First-principles data

formula, space group, system, functional, theoretical E_g [eV], measured
BaTh₂O₂N₂, No. 166, -, HSE06, 2.04, -
Cd2Zn5Fe2S10, Pma2, -, HSE06, 1.34, -
CaFeIn₃O₄, No. 160, -, r2SCAN, 0.44, -
Be₃SiS₅, No. 186, -, HSE06, 3.05, -
ordered KHg₀.₅Zn₀.₅H₂, No. 121, -, r2SCAN, 3.32, -
Sr₂La₂O₅, No. 164, -, r2SCAN, 3.62, -
Nb12WMn3, Fm-3, -, r2SCAN, 0.00, -
Fe4RhPd, P3m1, -, r2SCAN, 0.00, -
GeSbSe4, Imm2, -, r2SCAN+rVV10, 0.80, -
NbNiAs₂, No. 62, spin-unpolarized, r2SCAN+rVV10, 0.00, -
cubic ruthenium diselenide, -, -, r2SCAN+rVV10, 0.47, "optical gap = 1.0 eV (pyrite, polycrystal)"
orthorhombic lithium aluminum hexafluoride, -, -, r2SCAN0, 12.22, -